First-principles data

r²SCAN+rVV10 predicts that the reaction Zr-O + NH3 → Zr-NH2 + H-O of one molecule with one Zr-O bond in non-crystalline ZrSiO4 (at a typical 2.24 Å Zr–O bond (attacked Zr with CN = 6 to O, leaving O bound to 1 Si + 2 Zr, angles 106° and 129° to the bond), initial state with the molecule next to it) (remark: a learned potential made the glass; other bonds change too) has a d(Zr–O) between the attacked and leaving atoms of 2.23 Å, a distance of the molecule's nitrogen atom from the attacked zirconium atom of 4.66 Å, a N(molecule)–H(transferred) distance of 1.02 Å and an internuclear distance r from the migrating H to the leaving-group O of 3.28 Å.